Computed values

Task: estimate the GGA-PBEsol result for the (101) surface of Rh4Pt5Zn in P4/mmm (10.8 Å film).
Answer: average nearest-neighbor distance 2.623 angstrom, film thickness t from the outermost nuclear positions 9.914 angstrom and shortest nearest-neighbor distance 2.554 angstrom

Q: What does GGA-PBEsol give for the (010) face of Au5Sn2Sb2 in C2/m (thickness t = 6.7 Å)?
A: The average nearest-neighbor distance is 2.720 angstrom, the film thickness t from the outermost nuclear positions is 5.392 angstrom and the shortest nearest-neighbor distance is 2.668 angstrom.